Calculated properties

[r2SCAN+rVV10] 2H-MoTe2, uniaxial [1-100] strain of +1.2%: wavenumber of the lowest-lying optical phonon at the Brillouin zone centre (negative if imaginary) = 23.44 1/cm
[revPBE] GaGe3 (space group Fm-3m, #225): calculated band gap = 0.00 eV
[PBEsol] ordered InP0.125As0.875 (space group I-42m, #121), under biaxial strain of -0.75% in the (110) plane: unit-cell parameter a = 6.060 Å, c = 24.04 Å, mass density = 5.546 g/cm^3, ⟨dNN⟩ = 2.601 Å, distance from arsenic to the closest atom in its first coordination shell = 2.619 Å, maximum first-shell bond length around arsenic = 2.636 Å
[vdW-DF2] BaSrSb4O12 (space group P2/m, #10), uniaxial [100] strain of +0.75% (remark: doubtful): harmonic mean of the directional hole effective masses = 3.247 m0
[PBEsol] Co4B3 (space group C2/c, #15), uniaxial strain ∥ [100]: +1%, transverse dimensions constant: ⟨dNN⟩ = 1.952 Å, distance from cobalt to the closest atom in its first coordination shell = 1.981 Å, maximum first-shell bond length around cobalt = 2.230 Å
[PET-OMAD-S (machine-learned potential)] ordered CdS0.75Te0.25 (space group R-3m, #166): bulk modulus B0 = 71 GPa
[MACE-MPA-0 (machine-learned potential)] BeHgZn2Te4 (space group Pm, #6) (remark: without LO-TO splitting): ω_max(Γ) = 423 1/cm
[PBEsol] SnGe2SiO8 (space group Cmmm, #65): εs = 14.7
[MEAM (force field)] Co3Cu (space group P-3m1): wavenumber of the lowest-lying optical phonon at the Brillouin zone centre (negative if imaginary) = 48.71 1/cm
[SevenNet-l3i5 (machine-learned potential)] Mn6AlSi (space group Pm-3, #200): wavenumber of the lowest-lying optical phonon at the Brillouin zone centre (negative if imaginary) = 121.5 1/cm
[GFN1-xTB (tight binding)] W2Mo2S7Se (space group Pm), -2.4% biaxial strain in the (001) plane, other dimensions held (remark: doubtful: it relaxed to a cell whose proportions differ from the given one's by over 8%): calculated band gap = 1.50 eV
[PBEsol] Sr2ZnWO6 (space group P2_1/c, #14), uniaxial strain ∥ [010]: +1.5%, transverse dimensions constant: strain energy Es = 1.583 meV atom⁻¹, uniaxial stress (tension positive) = 3.032 GPa